free pair of neutral molybdenum and hafnium atoms, lowest electronic state found, relative to the separated-atom limit by scalar-relativistic LDA (remark: not checked against measurements; lacks spin-orbit coupling, which matters here) -> pair potential V(r) at r = 1.8 Å -2.435 eV, pair potential V(r) at r = 2 Å -4.668 eV, pair potential V(r) at r = 2.2 Å -4.801 eV
gaseous W(C6H6)(CO)3, name: (benzene)tricarbonyltungsten by ωB97M-V//ωB97X-D3(BJ) -> proportion of C 2p character in the extra electron's orbital in the optimised anion structure 81 %, proportion of W 5d character in the extra electron's orbital in the optimised anion structure 8 %, excess-electron MO fraction outside the free atoms' occupied AO shells (optimized anion) 5 %, rms radius of the anion orbital holding the extra electron after geometry relaxation 2.2 Å
Ni(CO)₄ → Ni(CO)₃ + CO (gas phase) by B2GP-PLYP-D3(BJ)//ωB97X-D3(BJ) (remark: not checked against measurements) -> energy required to break the bond at T = 0 K 1.66 eV
gas-phase dissociation AlMe3(NCMe) → AlMe3 + MeCN, NCMe: acetonitrile by r2SCAN-D4//ωB97X-D3(BJ) (remark: not checked against measurements) -> energy required to break the bond at T = 0 K 0.78 eV
SiF₃CH₃* → SiF₂CH₃* + F* on Ru(0001) by rev-vdW-DF2 (remark: not checked against measurements) -> Δ_rE for separately adsorbed species 0.25 eV
Co (Fm-3m), migration of the F interstitial, FM, p(F₂) = 1 bar, dilute-solution approximation, compound formation neglected by PBEsol + harmonic transition-state theory on rescaled RPBE geometries and vibrations (remark: not checked against measurements) -> common logarithm of the permeability coefficient in atoms per metre per second at 100 °C -10.9, common logarithm of the permeability coefficient in atoms per metre per second at 400 °C 2.1, common logarithm of the permeability coefficient in atoms per metre per second at 800 °C 8.2
[VO(OH)₃](aq) + H₄SiO₄(aq) = [VO(H₃SiO₄)(OH)₂](aq) + H₂O, ligand, in any protonation state: silicate by r2SCAN-D4/SMD//B3LYP-D4 with 12 explicit outer waters (remark: not checked against measurements, and ωB97M-V/SMD's mean absolute error on binding constants is 1.8 log units) -> log K value for the reaction at 25 °C 2.0
low-density amorphous InGaZnO₄ (5.53 g/cm³), O atom (neighbours Ga at 1.84 Å (which has 4 O), Zn at 1.92 Å (4 O), In at 2.07 Å (5 O)), undefected host, quenched structure no. 8 by LAK ΔSCF on r2SCAN geometries (remark: not checked against measurements; a learned potential made the glass) -> O 1s BE shift vs. mean O BE of the defect-free film 0.52 eV
non-crystalline SiO₂ with 4.1 surface OH groups per square nanometer, MoO2Br2 adsorbed on a full inhibitor layer of (dimethylamino)trimethylsilane (bound by SiMe3(NMe2) + H* → SiC3H9* + C2H7N; 2.8 per nm²), less one molecule per cell,, 1.45 nm² surface unit cell, gas-phase pressure of 10 Pa by transition-state theory on r2SCAN+rVV10 (remark: not checked against measurements; one patch of a glass that a learned potential made; the slab has a lower form; with estimated vibrations) -> log10 θ_eq of the intact molecule at 400 °C, neglecting reactions -9.9
the reaction CCN* → C2* + N* on Ir(111) by r2SCAN+rVV10//rev-vdW-DF2 (remark: the same calculation in rev-vdW-DF2 missed its lab check) -> forward barrier E_a,fwd, referenced to the adsorbed reactant 2.39 eV
CrB-type NbB (Cmcm) by r2SCAN+SOC (remark: not checked against measurements) -> product of bulk resistivity and electron mean free path for current along a, with constant mean free path 19.3 ×10⁻¹⁶ Ω m², resistivity–mean free path product for transport along b, constant-λ approximation 13.1 ×10⁻¹⁶ Ω m², product of bulk resistivity and electron mean free path for current along c, with constant mean free path 12.8 ×10⁻¹⁶ Ω m², (ρ₀λ)_avg, average over transport directions, constant mean free path 14.6 ×10⁻¹⁶ Ω m²
rutile MgF₂, P_F by r2SCAN with HSE06 band edges (remark: an unsure finite-size correction; the host's gap may be too narrow) -> (4+/3+) thermodynamic transition level above the valence band edge 2.59 eV, (4+/3+) thermodynamic transition level below the conduction band edge 6.88 eV, (3+/2+) thermodynamic transition level above the valence band edge 3.51 eV, (3+/2+) thermodynamic transition level below the conduction band edge 5.96 eV, (2+/+) thermodynamic transition level above the valence band edge 4.64 eV, (2+/+) thermodynamic transition level below the conduction band edge 4.83 eV
gaseous Si(CH3)3(NHSiH2OSiH2OSi(CH3)3) by ωB97X-D3(BJ) -> total dipole moment 1.50 D
La_Hf defect in a Mo(110)/monoclinic HfO₂(010)/Mo(110) capacitor (O excess of 5.6 nm⁻²), 7-fold O-coordinated site in m-HfO₂, 10.6 Å from the electrode's outermost plane at interface 2, 9.4×10¹³ cm⁻² by HSE06 (remark: one site in one model) -> charge state q(E_F = E_F,electrode) -1 e, number of electrons transferred from the defect to the electrode (Bader) -0.40, nearest-neighbor distance of the La atom, to O 2.23 Å, QTAIM atomic charge of La 2.18 e
surface reaction SiHI₃_ads → SiHI₂_ads + I_ads on NiSi(010) terminated by both Ni and Si atoms (axis convention b < a < c) by RPBE//rev-vdW-DF2 (remark: a reactant or product has no intact minimum) -> transition-state energy relative to the gas-phase reactant -0.67 eV
isolated slab with 6 metal-atom layers built from bulk P21/c ZrO₂ in the (-111) orientation, bare, doped with 1 La for Zr and 1 interstitial H per 44 Å² cell, dopants in the middle layers by r2SCAN+rVV10 (remark: not checked against measurements) -> doping reaction energy (reactants: H₂O and hexagonal La₂O₃, by-product: monoclinic ZrO₂) 0.709 eV per La, unsigned change in vacuum-level step relative to the undoped film 0.58 eV
4H-SiC, vanadium at the Si position, 1×10²⁰ cm⁻³ defects of charge +1 on quasi-cubic Si sites of the 4H lattice, at 300 K within the RTA, ignoring scattering by free carriers by PBEsol (partly with r2SCAN force constants) + T-matrix and Boltzmann transport (remark: the same calculation in r2SCAN missed its lab check on dopants that give free carriers; the defect's scattering is probably a little low; from a small supercell, whose images affect the defect strongly) -> upper cutoff frequency for 50% of the cumulative phonon thermal conductivity 3.4 THz, phonon MFP Λ at κ_cum/κ_L = 50% 970 nm
fluorinated m-HfO₂(-111) with 18.3 F/nm², reaction Hf(acac)2* + F* + Hacac(g) → Hf(acac)3* + HF(g) at a top Hf atom (originally bonded to already come out onto the surface, 6.3 Å from its site, and has 6 F), rebuilt surface geometry, in-plane cell area 1.31 nm² by ωB97M-V//r2SCAN+rVV10 (remark: not checked against measurements; crowded by its periodic images; the surface has many rebuilt forms, and lower ones may exist; the surface is metastable, as it has a lower form) -> reaction energy of ligand uptake -0.27 eV
gaseous TiH3(SH), name: trihydrido(sulfanyl)titanium by PBE0-D3(BJ)//ωB97X-D3(BJ) (remark: not checked against measurements) -> vertical ionization potential 10.40 eV, IP_ad (cation rearranges during geometry optimization) 7.44 eV, vertical EA 1.46 eV, electron affinity (adiabatic) 1.93 eV, vertical detachment energy (VDE) of the anion 2.16 eV
amorphous InGaZnO_x (In/Ga/Zn molar ratio 1/2/1), Ga atom (bonded to 5 O; 3.90 Å from the defect) at an O vacancy (charge +2; the missing O was bonded to 3 Ga; nearest metals Ga at 2.0 Å, Ga at 2.1 Å, Ga at 2.2 Å, Zn at 2.7 Å and Zn at 3.1 Å) by HSE06 on r2SCAN geometries (remark: such values missed their lab check; a learned potential made the glass) -> nuclear quadrupole coupling constant C_Q of ⁷¹Ga 18.8 MHz
the gas-phase silylation Rh(EtCp)(CO)2 + SiH4 → Rh(SiH3)(CO)2 + EtCpH, EtCpH: 1-ethylcyclopentadiene by PW6B95-D3(BJ)//ωB97X-D3(BJ) (remark: not checked against measurements) -> enthalpy change of the reaction at 298 K 125.4 kJ/mol
otherwise H-covered Si(110), band of the bend of SiH bonded to three Si (4 modes per cell) at the reacting site before the step SiH3Cl(g) → SiH3* + Cl* (at two bonded surface atoms (bare Si and bare Si)), 1.3 nm² cell by r2SCAN+rVV10 (remark: not checked against measurements; this method's intensities are noisy on Si and Ge, and weak ones by twofold or more) -> out-of-plane IR intensity per cell 1.6 km/mol
non-crystalline Al₂O₃ with 7.2 surface OH groups per square nanometer, reaction Ru(tmm)(CO)3 → Ru(tmm)(CO)2* + CO (Ru(tmm)(CO)3 = tricarbonyl(trimethylenemethane)ruthenium) at a full inhibitor layer of (dimethylamino)trimethylsilane (bound by SiMe3(NMe2) + H* → SiC3H9* + C2H7N; 2.7 per nm²), in-plane cell area 1.11 nm² by r2SCAN+rVV10 (remark: not checked against measurements; one patch of a glass that a learned potential made; the slab has a lower form) -> ΔE_rxn (separated reactants → separated products) 2.10 eV
monoclinic HfO2 (P21/c), S on O's site next to interstitial O, charge -2, on the O site with 3 Hf at 2.04 to 2.14 Å, atom: S with 5 Hf at 2.40 to 3.07 Å and 9 O at 2.60 to 3.01 Å, part of the defect by PBEsol ΔSCF on r2SCAN geometries (remark: such values missed their lab check, which had only other elements) -> S 2p binding energy minus that of sulfur substituting for oxygen in charge state 0 -0.47 eV